PET-OMat-S (machine-learned potential) predicts that a Pb(In) center in InRh2Mn (space group Fm-3m, cubic) (sublattice concentration 1/8) (remark: not the ground state) has a substitution energy of 0.85 eV. HSE06 hybrid DFT gives a V(Rh)× center (site 1 of 5) in AlCuRh14 (space group P4/mmm, tetragonal) (supercell size: 32 atoms) a N(E) within ~0.4 eV of EF of 0.863 states/eV per atom. HSE12 predicts that Pt5Co3Fe2 (space group P4/mmm, tetragonal) has a theoretical band gap of 0.00 eV. r2SCAN meta-GGA predicts that a V(Ca)× center (14-fold site) in Ag4Mg7Ca3 (space group C2/m, monoclinic) (pure-element reservoirs, 42-atom supercell) has a formation enthalpy of 1.92 eV. HSE12s gives the (101) face of Pb3Au (space group I-42m, tetragonal) (8.0 Å thin film) (remark: doubtful) a N(E) within ~0.2 eV of EF of 0.387 states/eV per atom. r2SCAN meta-GGA predicts that V substituting for W in TaWGeSi3 (space group P4mm) (1 in 4) has a lattice parameter along the a axis of 3.258 angstrom, a lattice parameter c of 8.063 angstrom, a ⟨d⟩ from the doped site to its 10 NNs of 2.638 angstrom and a relative variation of the volume per atom of -0.591 %. vdW-DF gives the (11-20) face of PtCaP (space group P-6m2, hexagonal) (10.0 Å thin film) an E_vac − EF of 3.74 eV. r2SCAN meta-GGA predicts that ZnMgGeO4 (space group Cm, monoclinic) (remark: doubtful) has an orientationally averaged effective hole mass (harmonic average) of 2.589 m₀. HISS predicts that a Mo(Mg) center in chalcopyrite MgSiP2 (space group I-42d, tetragonal) (doped with 25% molybdenum) has a theoretical E_LUMO − E_HOMO of 0.949 eV. r2SCAN meta-GGA gives the (010) face of La5PAs4 (space group Immm, orthorhombic) (9.1 Å thin film) an E_vac − E_VBM of 3.79 eV. GGA-PBEsol gives MnLa4OSe6 (space group P63mc, hexagonal) an E_form of -2.00 eV atom⁻¹. GGA-PBEsol predicts that the (001) face of LiO (space group Pnma, orthorhombic) (6.2 Å thin film) has a γ_surf of 0.94 J m⁻². r2SCAN meta-GGA gives the (11-20) face of AlYCO (space group P63mc, hexagonal) (8.6 Å thin film) a γ_surf of 1.79 J m⁻². HSE06 hybrid DFT gives the (100) face of MoSrO4 (space group Cmcm, orthorhombic) (11.4 Å thin film) a γ_surf of 0.22 J m⁻². HSE12s gives a Vac(Ta)× center (next to 1 Hf, 3 Ta and 12 V) in V8Ta3Hf (space group P3m1, trigonal) (supercell size: 36 atoms) a N(E) within ~0.4 eV of EF of 0.871 states/eV per atom. GGA-PBEsol predicts that the (110) face of MoWTaSi6 (space group I4mm, tetragonal) (6.8 Å thin film) has a γ_surf of 2.46 J m⁻². OFR2 predicts that AgAuTa2S6 (space group C2/m) (remark: doubtful: the gap is so narrow that the bands may be crossed or inverted) has a theoretical band gap of 0.08 eV. optB88-vdW gives a Br(Se) center (site 1 of 3) in W3TaS2Se6 (space group Pmm2, orthorhombic) (sublattice concentration 1/12) a N(E) within ~0.4 eV of EF of 0.258 states/eV per atom. r2SCAN meta-GGA predicts that a Sb(Ti) center (site 2 of 3) in Ti6Na2O13 (space group P-1, triclinic) (sublattice concentration 1/12) has a lattice parameter along the a axis of 3.750 angstrom, a lattice parameter b of 7.801 angstrom, a lattice parameter c of 9.251 angstrom, a ⟨d⟩ from the doped site to its 6 NNs of 2.004 angstrom and a relative variation of the volume per atom of 1.465 %. HSE06 hybrid DFT predicts that a V(Fr)× center (6-fold site) in IrFr4O4 (space group C2/m, monoclinic) (supercell size: 36 atoms) (remark: not the ground state) has a theoretical E_LUMO − E_HOMO of 0.000 eV and a maximum atom-resolved spin moment of 1.378 μB. r2SCAN meta-GGA predicts that a free-standing 2D crystal of CoC4N2H4Cl2 has a lattice parameter along the a axis of 3.535 angstrom, a lattice parameter b of 7.013 angstrom and a vertical height h between the lowest and highest atoms of 4.120 angstrom. r²SCAN+SOC predicts that the (010) face of Ta3Zr2Si4 (space group P21/c, monoclinic) (13.6 Å thin film) has an E_vac − EF of 3.61 eV. GGA-PBEsol predicts that the (110) face of ZnCrZr2 (space group P4/mmm, tetragonal) (11.5 Å thin film) has a N(E) within ~0.2 eV of EF of 1.076 states/eV per atom, a degree of spin polarisation around EF of -15.17 % and a maximum atom-resolved spin moment of 2.061 μB. HSE06 hybrid DFT gives a Ga(Te)× center in a sheet of GaHgTeI (supercell size: 36 atoms) a theoretical largest Eg near the Fermi energy of 1.234 eV, a total magnetic moment per cell of 1 μB and a maximum atom-resolved spin moment of 0.134 μB. HSE06+D3 gives Ge2PtS2Te2 (space group C2/m) a theoretical band gap of 0.67 eV. r2SCAN meta-GGA gives a V(Sr)× center (site 1 of 7) in Sr15Ba (space group P4/mmm, tetragonal) (supercell size: 32 atoms) a N(E) within ~0.4 eV of EF of 1.295 states/eV per atom. HSE06 hybrid DFT gives the (010) surface of LaPbO2Cl (space group P21/m) (8.2 Å film) a theoretical smallest direct gap of 4.068 eV. r²SCAN+rVV10 predicts that a Ti(Bi) center in GeBi2Se4 (space group R-3m, rhombohedral) (sublattice concentration 1/8) has a lattice parameter along the a axis of 4.076 angstrom, a ⟨d⟩ from the doped site to its 6 NNs of 2.678 angstrom and a relative variation of the volume per atom of -1.420 %. r²SCAN+D3(BJ) gives a V(Y)× center in AlYSi (space group I41md, tetragonal) (supercell size: 30 atoms) a N(E) within ~0.4 eV of EF of 0.268 states/eV per atom. SevenNet-0 (machine-learned potential) predicts that Cu2Pt3Ni3Fe4 (space group I4/mmm, tetragonal) (remark: doubtful: it relaxed to a cell whose proportions differ from the given one's by over 8%) has an E_form of -0.07 eV atom⁻¹. HSE06 hybrid DFT predicts that KRb3Cl8 (space group P1, triclinic) has a theoretical band gap of 3.76 eV. vdW-DF-cx gives the (110) surface of Ti3ZnAl (space group Cmcm) (7.6 Å film) a N(E) within ~0.2 eV of EF of 1.199 states/eV per atom.